First-principles data

third intermediate in the aqueous cleavage of the Si-N bond of Si(NH2)2F-NHSiH3 (a cluster model of silicon nitride) by water (helped by H3PO4), 3 further explicit waters, etchant at 1 mol/L, associative path; at this point: adduct by ωB97M-V/SMD//B3LYP-D4 => Si–N(leaving group) Wiberg bond index 0.65, partial charge on the central Si from IAO population analysis 1.80 e, q_IAO(leaving N) -1.16 e
second intermediate in the aqueous cleavage of the Si-N bond of Si(NHSiH3)(OH)2-NHSiH3 (a cluster model of silicon nitride) by water, 3 further explicit waters, in pure water, associative path; at this point: adduct by ωB97M-V/SMD//B3LYP-D4 => Si–N(leaving group) Wiberg bond index 0.36, partial charge on the central Si from IAO population analysis 1.81 e, q_IAO(leaving N) -0.93 e
TS3 of the aqueous Si(NH2)F2-NHSiH3 + H2O reaction assisted by H3PO4 (Si–N cleavage, cluster model of SiN_x), 3 further explicit waters, etchant at 1 mol/L, associative path; at this point: 2 H transfers by ωB97M-V/SMD//B3LYP-D4 => Si–N(leaving group) Wiberg bond index 0.60, partial charge on the central Si from IAO population analysis 1.86 e, q_IAO(leaving N) -1.11 e
the second intermediate in the aqueous cleavage of the Si-N bond of Si(NH2)3-NHSiF3 (a cluster model of silicon nitride) by HF with H3O⁺, 3 further explicit waters, etchant at 1 mol/L, its parts already together, associative path; at this point: adduct by ωB97M-V/SMD//B3LYP-D4 => Si–N(leaving group) Wiberg bond index 0.67, partial charge on the central Si from IAO population analysis 1.76 e, q_IAO(leaving N) -1.23 e, WBI of the newly formed Si–O bond 0.76
the second transition state in the aqueous cleavage of the Si-N bond of Si(NHSiH3)2(NH2)-NHSiH3 (a cluster model of silicon nitride) by HF with H3O⁺, 3 further explicit waters, etchant at 1 mol/L, its parts already together, associative path; at this point: H transfer by ωB97M-V/SMD//B3LYP-D4 => Si–N(leaving group) Wiberg bond index 0.62, partial charge on the central Si from IAO population analysis 1.75 e, q_IAO(leaving N) -1.07 e
fourth transition state in the aqueous cleavage of the Si-N bond of Si(NH2)3-NHSi(NH2)3 (a cluster model of silicon nitride) by water (helped by H3PO4), 3 further explicit waters, etchant at 1 mol/L, associative path; at this point: Si-N breaks by ωB97M-V/SMD//B3LYP-D4 => Si–N(leaving group) Wiberg bond index 0.05, partial charge on the central Si from IAO population analysis 1.82 e, q_IAO(leaving N) -1.03 e
intermediate in the aqueous cleavage of the Si-N bond of SiH(OH)2-NHSiH3 (a cluster model of silicon nitride) by acid hydrolysis with H3O⁺, 3 further explicit waters, etchant at 1 mol/L, associative path; at this point: adduct by ωB97M-V/SMD//B3LYP-D4 => Si–N(leaving group) Wiberg bond index 0.44, partial charge on the central Si from IAO population analysis 1.61 e, q_IAO(leaving N) -0.94 e
intermediate in the aqueous cleavage of the Si-N bond of Si(NH2)(OH)2-N(SiH3)2 (a cluster model of silicon nitride) by F⁻, 3 further explicit waters, etchant at 1 mol/L, associative path; at this point: adduct by ωB97M-V/SMD//B3LYP-D4 => Si–N(leaving group) Wiberg bond index 0.67, partial charge on the central Si from IAO population analysis 1.82 e, q_IAO(leaving N) -1.33 e, WBI of the newly formed Si–F bond 0.44
first intermediate in the aqueous cleavage of the Si-N bond of Si(CH3)2(NH2)-NHSiH3 (a cluster model of SiCN) by water (helped by H3PO4), 3 further explicit waters, etchant at 1 mol/L, associative path; at this point: adduct by ωB97M-V/SMD//B3LYP-D4 => Si–N(leaving group) Wiberg bond index 0.75, partial charge on the central Si from IAO population analysis 1.56 e, q_IAO(leaving N) -1.14 e, WBI of the newly formed Si–O bond 0.37
third intermediate in the aqueous cleavage of the Si-N bond of Si(NH2)3-NHSiF3 (a cluster model of silicon nitride) by H3PO4, 3 further explicit waters, etchant at 1 mol/L, associative path; at this point: adduct by ωB97M-V/SMD//B3LYP-D4 => Si–N(leaving group) Wiberg bond index 0.38, partial charge on the central Si from IAO population analysis 1.73 e, q_IAO(leaving N) -0.99 e, WBI of the newly formed Si–O bond 0.63
second Si–N cleavage intermediate of SiF3-N(SiH3)2 (SiN_x cluster model) in water with NH2O⁻ as the attacking species, 3 further explicit waters, etchant at 1 mol/L, associative path; at this point: adduct by ωB97M-V/SMD//B3LYP-D4 => Si–N(leaving group) Wiberg bond index 0.57, partial charge on the central Si from IAO population analysis 1.87 e, q_IAO(leaving N) -1.30 e, WBI of the newly formed Si–O bond 0.57
first transition state in the aqueous cleavage of the Si-N bond of SiCl(OH)2-NHSiH3 (a cluster model of nitride with leftover Cl) by OH⁻, 3 further explicit waters, etchant at 1 mol/L, associative path; at this point: Si-O forms and H transfer by ωB97M-V/SMD//B3LYP-D4 => Si–N(leaving group) Wiberg bond index 0.76, partial charge on the central Si from IAO population analysis 1.71 e, q_IAO(leaving N) -1.19 e, Si-O Wiberg bond order (forming bond) 0.14
first intermediate in the aqueous cleavage of the Si-N bond of Si(NH2)2(OH)-NHSiH3 (a cluster model of silicon nitride) by F⁻, 3 further explicit waters, etchant at 1 mol/L, associative path; at this point: adduct by ωB97M-V/SMD//B3LYP-D4 => Si–N(leaving group) Wiberg bond index 0.72, partial charge on the central Si from IAO population analysis 1.78 e, q_IAO(leaving N) -1.18 e, WBI of the newly formed Si–F bond 0.42
the sixth intermediate in the aqueous cleavage of the Si-N bond of Si(NH2)3-NH2 (a cluster model of silicon nitride) by water (helped by H2PO4⁻), 3 further explicit waters, etchant at 1 mol/L, associative path; at this point: adduct by ωB97M-V/SMD//B3LYP-D4 => Si–N(leaving group) Wiberg bond index 0.45, partial charge on the central Si from IAO population analysis 1.73 e, q_IAO(leaving N) -0.76 e
second transition state in the aqueous cleavage of the Si-N bond of Si(NH2)3-NHSiF3 (a cluster model of silicon nitride) by water, 3 further explicit waters, in pure water, associative path; at this point: 2 H transfers by ωB97M-V/SMD//B3LYP-D4 => Si–N(leaving group) Wiberg bond index 0.64, partial charge on the central Si from IAO population analysis 1.72 e, q_IAO(leaving N) -1.25 e
third intermediate in the aqueous cleavage of the Si-N bond of Si(NH2)2(OH)-NHSiH3 (a cluster model of silicon nitride) by NH3, 3 further explicit waters, etchant at 1 mol/L, associative path; at this point: adduct by ωB97M-V/SMD//B3LYP-D4 => Si–N(leaving group) Wiberg bond index 0.37, partial charge on the central Si from IAO population analysis 1.71 e, q_IAO(leaving N) -0.93 e
first transition state in the aqueous cleavage of the Si-N bond of Si(NH2)2F-NHSiH3 (a cluster model of silicon nitride) by water, 3 further explicit waters, in pure water, associative path; at this point: Si-O forms by ωB97M-V/SMD//B3LYP-D4 => Si–N(leaving group) Wiberg bond index 0.77, partial charge on the central Si from IAO population analysis 1.83 e, q_IAO(leaving N) -1.19 e, Si-O Wiberg bond order (forming bond) 0.17
first transition state in the aqueous cleavage of the Si-N bond of Si(OH)3-NHSiH3 (a cluster model of silicon nitride) by water, 3 further explicit waters, in pure water, associative path; at this point: Si-O forms and 2 H transfers by ωB97M-V/SMD//B3LYP-D4 => Si–N(leaving group) Wiberg bond index 0.44, partial charge on the central Si from IAO population analysis 1.83 e, q_IAO(leaving N) -0.94 e, Si-O Wiberg bond order (forming bond) 0.32
second intermediate in the aqueous cleavage of the Si-N bond of SiH2(NH2)-NHSiH3 (a cluster model of hydrogen-rich nitride or polysilazane) by HF with H3O⁺, 3 further explicit waters, etchant at 1 mol/L, its parts already together, associative path; at this point: adduct by ωB97M-V/SMD//B3LYP-D4 => Si–N(leaving group) Wiberg bond index 0.41, partial charge on the central Si from IAO population analysis 1.28 e, q_IAO(leaving N) -0.93 e, WBI of the newly formed Si–O bond 0.72
first transition state for Si-N bond cleavage in the silicon nitride cluster model Si(NH2)2(OH)-NHSiH3 by HCl in water, 3 further explicit waters, etchant at 1 mol/L, its parts already together, associative path; at this point: Si-O forms and 3 H transfers by ωB97M-V/SMD//B3LYP-D4 => Si–N(leaving group) Wiberg bond index 0.77, partial charge on the central Si from IAO population analysis 1.76 e, q_IAO(leaving N) -1.19 e, Si-O Wiberg bond order (forming bond) 0.47